Computed values

Task: estimate the HSE06 (partly with r2SCAN force constants) + T-matrix result for a substitutional nickel atom (Ni(C)) in cubic diamond (carbon) (charge state +2) (remark: not checked against measurements; from a small supercell, whose images affect the defect strongly).
Answer: lowest resonant phonon-scattering frequency (sharp or broad, from the scattering phase shifts) 6.9 THz

Task: estimate the ωB97X-D3(BJ) result for the transition state of the gas-phase protolysis Sc(Me-amd)Cp2 + N2H4 → Sc(Me-amd)(NH2NH)Cp + CpH (singlet path; Me-amd: N,N'-dimethylacetamidinate).
Answer: magnitude of the imaginary frequency 1002 cm-1 and total Hirshfeld charge on the first reactant's atoms -0.07 e

Task: estimate the HSE result for the tellurium–carbon complex (Te(Si)–C(Si)) in silicon (ground-state structure at each charge state q).
Answer: transition level above the valence band top at a hydrostatic volume change of -1.5% (+1/0) 0.490 eV, transition level above the valence band top at a hydrostatic volume change of +1.5% (+1/0) 0.521 eV, transition level above the valence band top at -2% biaxial strain in the (001) plane in the most favourable orientation (+1/0) 0.374 eV, transition level above the valence band top at +2% biaxial strain in the (001) plane in the most favourable orientation (+1/0) 0.353 eV, transition level above the valence band top at -1% strain under uniaxial stress along [110] in the most favourable orientation (+1/0) 0.412 eV and transition level above the valence band top at +1% strain under uniaxial stress along [110] in the most favourable orientation (+1/0) 0.457 eV

Task: estimate the HSE06 on r2SCAN geometries result for an In atom (bonded to 5 O at 2.05 to 2.31 Å) in amorphous In-Zn mixed oxide with a molar In-to-Zn ratio of 2:1 (pristine, quenched model 8) (remark: such values missed their lab check, which had only other elements; a learned potential made the glass).
Answer: quadrupole coupling C_Q of ¹¹⁵In 252 MHz

Q: What does ωB97M-V/SMD//B3LYP-D4 give for wet-chemical Si-Si bond oxidation by aqueous peracetic acid in a Si(OH)3-Si(SiH3)3 cluster representing silicon (3 extra explicit H2O, [etchant] = 1 M, multistep oxidation pathway) (remark: this method missed its lab check; in ωB97M-V/SMD it lies below a neighboring minimum, so is no barrier from that side)?
A: The Gibbs energy of the second transition state relative to the separated reactants (H transfer, 25 °C) is 54.6 kJ/mol.

Task: estimate the r2SCAN on HSE06 geometries result for the silicon–fluorine complex (Si(Zr)–F(O)) in m-zirconia (charge 0, spin 1/2, on the O site with 4 Zr at a mean 2.21 Å, about C1 symmetry, nucleus: O with 1 Si at 1.68 Å and 2 Zr at 2.15 Å, 1.68 Å from the atom with the most spin) (remark: this charge is never the stable one; in a test radical the isotropic part was over 25% off the all-electron value).
Answer: isotropic ¹⁷O hyperfine coupling a -29.6 MHz and axial ¹⁷O hyperfine coupling b (A∥ = a + 2b) -7.79 MHz

Task: estimate the PBE0-D3(BJ)/SMD//B3LYP-D4 with 12 explicit outer waters result for the aqueous equilibrium [In(C2H3N3)2(H2O)4]³⁺ ⇌ [In(C2H3N3)2(OH)(H2O)3]²⁺ + H⁺ (ligand, in any protonation state: 1,2,4-triazole) (remark: the same calculation in ωB97M-V/SMD missed its lab check; the method's mean absolute error on like measurements is 2.2 log units).
Answer: pKa at 25 °C 3.4

Q: What does r²SCAN give for manganese substituting for niobium (Mn(Nb)) in niobium trialuminide in I4/mmm?
A: The Bader charge of Mn is -0.44 e, the magnetic moment of Mn is 2.85 μB, the relaxation volume is -3.9 Å³ and the shortest Mn-Al distance is 2.65 Å.

Task: estimate the transition-state theory on r2SCAN+rVV10 with PBEsol's prefactor result for a single Cu adatom on Pt(111) under 3% of biaxial tension (remark: not checked against measurements; the slab's magnetism may be an artefact).
Answer: rate per path of hopping in the easiest direction (25 °C) 8.5e+08 s⁻¹, rate per path of hopping in the easiest direction (100 °C) 4.3e+09 s⁻¹, rate per path of hopping in the easiest direction (250 °C) 2.7e+10 s⁻¹ and rate per path of hopping in the easiest direction (400 °C) 7.6e+10 s⁻¹

Q: What does HSE give for Lu on Hf's site next to Nb on Hf's site in monoclinic HfO2 in P21/c (charge -1, spin 1/2, about C1 symmetry, nucleus: Hf with 7 O at 2.04 to 2.24 Å, 3.41 Å from the atom with the most spin)?
A: The net spin on the atom (in its Voronoi cell) is 0.005 electrons and the net d spin on the atom (in its PAW sphere) is 0.005 electrons.

Q: What does rev-vdW-DF2//r2SCAN+rVV10 give for ZrCl4 adsorbed on GaN(0001) with 3/4 of the surface Ga atoms capped by H (molecular adsorption, coverage 0.95 nm⁻²) (remark: not checked against measurements; the slab has an unscreened polarization field; a bond of the surface opens)?
A: The adsorption energy (negative if bound) is -1.81 eV.

Q: What does G0W0@ωB97X-D3(BJ)//ωB97X-D3(BJ) give for gaseous TaCl4(OCH2CF3) (name: tetrachloro(2,2,2-trifluoroethoxo)tantalum) (remark: not checked against measurements)?
A: The binding energy of occupied level 7 (counted from the highest, with levels of like energy grouped) is 13.3 eV, the binding energy of occupied level 8 (counted from the highest, with levels of like energy grouped) is 13.8 eV, the binding energy of occupied level 9 (counted from the highest, with levels of like energy grouped) is 13.9 eV, the binding energy of occupied level 10 (counted from the highest, with levels of like energy grouped) is 14.0 eV, the binding energy of occupied level 11 (counted from the highest, with levels of like energy grouped) is 14.8 eV and the binding energy of occupied level 12 (counted from the highest, with levels of like energy grouped) is 15.5 eV.

Q: What does rev-vdW-DF2 give for Co(CO)3(NO)* on Co/Si-terminated CoSi(100) precovered with 5.1 CH3/nm² (supercell area of 1.17 nm²) (remark: the surface itself rearranges; the layer rearranges into a higher form than its reference, and a lower one may exist; an adsorbed state may be short-lived)?
A: The shortest bond from adsorbate Co to surface Si is 2.40 Å, the shortest bond from adsorbate Co to surface Co is 2.51 Å, the shortest bond from adsorbate C to surface Co is 1.77 Å, the shortest bond from adsorbate N to surface Co is 1.87 Å, the shortest bond from adsorbate N to surface Si is 1.88 Å and the shortest bond from adsorbate O to surface Si is 1.73 Å.

Task: estimate the r2SCAN+rVV10 result for Al_Ge in free-standing puckered monolayer GeS (remark: not checked against measurements).
Answer: formation energy when neutral (from fcc Al and diamond-structure Ge) -0.70 eV

Q: What does r2SCAN+rVV10 give for the band of the C-C stretch of CH bonded to two C and Hf (mixed with the bend of CH bonded to two C and Hf; C-C stretch of CH3 bonded to C; the 3rd highest in wavenumber of 3 such; 2 modes per cell) at the reacting site after the step O-H* + Hf(MeCp)2Me(OMe) → O-Hf(MeCp)2Me* + MeOH on alpha-cristobalite SiO2 (101) surface carrying 4.9 × 10¹⁴ single silanols/cm² (1.6 nm² surface cell) (remark: not checked against measurements; the product may have lower forms)?
A: The infrared intensity (per cell, field normal to the surface) is 0.1 km/mol.

Task: estimate the result of a mean-field microkinetic model on r2SCAN+rVV10//rev-vdW-DF2 (worse than guessing on published processes) for thermal ALD of W on W(110) from WCl6, then chd (doses: 10 Pa for 2 s then 100 Pa for 10 s, with 5 s purges, chd: 1,3-cyclohexadiene) (remark: this model missed its lab check; no growth of W, with solid WCl4 favoured; that may be false, as this functional puts deposition too far uphill).
Answer: net W growth per cycle (100 °C) 0.00 atoms/nm²

Q: What does G0W0@ωB97X-D3(BJ)//ωB97X-D3(BJ) give for gaseous SiMe2(NC4H8) (name: dimethyl(pyrrolidino)silicon) (remark: not checked against measurements)?
A: The binding energy of occupied level 19 (counted from the highest, with levels of like energy grouped) is 22.0 eV, the binding energy of occupied level 20 (counted from the highest, with levels of like energy grouped) is 22.5 eV, the binding energy of occupied level 21 (counted from the highest, with levels of like energy grouped) is 23.3 eV, the binding energy of occupied level 22 (counted from the highest, with levels of like energy grouped) is 24.0 eV and the binding energy of occupied level 23 (counted from the highest, with levels of like energy grouped) is 28.0 eV.

Q: What does r2SCAN+rVV10 give for a free-standing (111) film of 6 cation layers cut from monoclinic (P21/c) HfO2 (bare, doped with 1 Si for Hf per 49 Å² cell, dopants in the second cation layer) (remark: this method missed its lab check)?
A: The segregation energy from the film's middle (negative if favorable) is -0.640 eV per Si.

Q: What does PBE0-D3(BJ) on r2SCAN+rVV10 geometries give for one Ne atom in amorphous Ta2O5 (at one cell's bottleneck, in a ring of 5 Ta and 5 O atoms, centred 1.5 Å from the nearest atom of the undisturbed glass, closest contact Ne to O 2.29 Å) (remark: not checked against measurements; a learned potential made the glass; the top is approximate, as no saddle converged)?
A: The barrier to permeation (highest point of the easiest path through the glass, relative to the free gas) is 1.31 eV and the barrier to diffusion (highest point of the easiest path through the glass, relative to the lowest site) is 1.26 eV.

Task: estimate the r²SCAN result for an O atom (bonded to 2 In and 1 Ga; 3.61 Å from the defect) at interstitial H (charge -1; as a hydroxyl; nearest metals Ga at 2.5 Å, Ga at 2.6 Å, In at 2.8 Å, In at 3.0 Å and In at 3.1 Å) in amorphous In-Ga mixed oxide with a molar In-to-Ga ratio of 1:2 (remark: not checked against measurements; a learned potential made the glass; metals trap two of the electrons, and in HSE06 such forms are almost never as stable as charge +1; includes a lasting rearrangement of the glass; without the cell's charged background, about 0.2 eV higher per unit of positive charge; with the core hole its sign may differ).
Answer: initial-state O 1s binding-energy shift (relative to its element's mean in the defect-free film) -0.14 eV and initial-state O 1s binding-energy shift (relative to the same atom without the defect) -0.09 eV

Q: What does HSE give for Mn on Al's site in α-Al2O3 in R-3c (charge -1, spin 5/2, about C3 symmetry, nucleus: Al with 6 O at 1.80 to 2.00 Å, 3.16 Å from the atom with the most spin, mean of 3 alike)?
A: The quadrupole coupling eQVzz/h of ²⁷Al is -4.22 MHz, the field-gradient asymmetry η is 0.70, the net spin on the atom (in its Voronoi cell) is 0.002 electrons, the net s spin on the atom (in its PAW sphere) is 0.001 electrons, the net p spin on the atom (in its PAW sphere) is 0.001 electrons and the net d spin on the atom (in its PAW sphere) is 0.001 electrons.

Q: What does r²SCAN give for an O atom (bonded to 4 In; 3.50 Å from the defect) (the higher in coupling of 2 such) at an O vacancy (charge +2; the missing O was bonded to 3 In; nearest metals In at 2.2 Å, In at 2.3 Å, In at 2.4 Å, In at 3.1 Å and In at 3.2 Å) in In2O3 in the amorphous phase (remark: such values missed their lab check; a learned potential made the glass; the sign means little, as η is near 1)?
A: The quadrupole coupling C_Q of ¹⁷O is -1.83 MHz and the field-gradient asymmetry η is 0.97.

Task: estimate the optB88-vdW//rev-vdW-DF2 result for the conversion of adsorbed TiF4 and adsorbed SiH3 into adsorbed TiF3 and adsorbed SiH3F on Si/Ti-terminated Ti5Si3(0001) (remark: this method puts whole depositions too far uphill; the program warned about an electronic state).
Answer: reaction energy (each species adsorbed separately) -0.08 eV

Task: estimate the r2SCAN molecular dynamics result for the recoil ejection of AlF from the surface of aluminum (100) (clean starting surface, added fluorine coverage 9.4 nm⁻²) (10.63 eV kick of the AlF group as a whole away from the surface along its normal, attached through 4 Al-F bonds, Al 2.09 Å below the topmost atom, 1.27 nm² cell at 0 K, one trajectory, fragment = kicked atoms with any co-departing ligands, minus dropped ones) (remark: may be off, as the trajectory didn't conserve energy well).
Answer: force pulling the departing fragment back (at 8.11 fs) 5.24 eV/Å, force pulling the departing fragment back (at 16.87 fs) 5.81 eV/Å, force pulling the departing fragment back (at 27.41 fs) 2.43 eV/Å, force pulling the departing fragment back (at 40.27 fs) 1.76 eV/Å, force pulling the departing fragment back (at 56.7 fs) 1.92 eV/Å and force pulling the departing fragment back (at 73.41 fs) 0.89 eV/Å

Q: What does r²SCAN give for Rh2Si in Pnma (Co2Si structure with b < a < c, sheared on the (010) plane in the [001] direction, remaining stresses relaxed to zero)?
A: The lowest phonon frequency (of the zone-centre optical modes, negative if imaginary, at 21% shear strain) is 1.70 THz.

Task: estimate the DFT-LDA result for perovskite SrTiO3 with 6 Ba for Sr and 6 Zr for Ti in 8 formula units (one quasi-random cell, stress-free, space group Cm, pseudocubic axes a ≤ b ≤ c) (remark: not checked against measurements; omits the quantum motion that keeps real SrTiO3 non-polar; includes local shifts around the defects).
Answer: mean polar displacement of Ti along a 0.033 Å, mean polar displacement of Ti along b 0.033 Å and mean polar displacement of Ti along c 0.149 Å

Task: estimate the RPBE on r2SCAN geometries result for amorphous TaC with one Ta atom replaced by Pd (unweighted average over sites) (remark: not checked against measurements; a learned potential made the glass).
Answer: substitution energy (against bulk Pd and bulk Ta) 1.96 eV

Q: What does HSE06 ΔSCF on r2SCAN geometries give for Pt on Si's site in beta-Si3N4 in P63/m (charge -2, atom: Si with 4 N at 1.69 to 1.80 Å and 1 Pt at 2.42 Å, 2.4 Å from the defect) (remark: such values missed their lab check; the ground state's spin is unsure; the frozen core may make Si's shifts 10 to 20% too large)?
A: The core-level Si 2p binding-energy shift (relative to the perfect crystal) is -1.57 eV.

Q: What does ωB97M-V/SMD//B3LYP-D4 give for TS2 for Ge–O bond cleavage in Ge(OH)3-OGe(OH)3 (GeO2 cluster model) by aqueous HF2⁻ (1 further explicit water, etchant at 1 mol/L, associative path; at this point: H transfer)?
A: The Ge-O Wiberg bond order (bond to the leaving group) is 0.43, the intrinsic atomic orbital charge on the central Ge is 1.77 e and the intrinsic atomic orbital charge on the leaving O is -0.87 e.

Q: What does r2SCAN+rVV10//rev-vdW-DF2 give for SiH2CH3 adsorbed on Si-terminated NbSi2(10-12) precovered with 7.8 CH3 per nm² (1.53 nm² cell) (remark: the same calculation in rev-vdW-DF2 missed its lab check on clean surfaces; the surface itself rearranges; the layer rearranges into a higher form than its reference, and a lower one may exist; an adsorbed state may be short-lived; may include a further rebuilding of the surface)?
A: The formation energy (against CH4(g), SiH4(g) and H2(g)) is 0.40 eV and the change in adsorption energy from the clean surface (positive if weaker) is 1.29 eV.

Task: estimate the r2SCAN+rVV10 result for the ligand transfer F* + CF3COOH → CF3COO* + HF, which hands CF3COO to a top Zn atom (originally bonded to 4 F and 1 O) on fluorinated wurtzite ZnO(10-10), with 11.9 F per nm² (1.34 nm² cell) (remark: the saddle may be that of another motion; the surface is metastable, as it has a lower form).
Answer: zero-point correction to the activation barrier (from the adsorbed state) -0.07 eV and zero-point correction to the transition-state energy (relative to the separated reactants) -0.02 eV

Q: What does PBEsol on HSE06 geometries give for Re on Al's site in wurtzite AlN in P63mc (charge +2, spin 1, about C3v symmetry, nucleus: Re with 4 N at 1.91 to 1.97 Å, part of the defect and with the most spin) (remark: transition-metal guests' couplings missed their lab check; the orbital term is left out, and may be large)?
A: The axial ¹⁸⁷Re hyperfine coupling b (A∥ = a + 2b) is 54.2 MHz.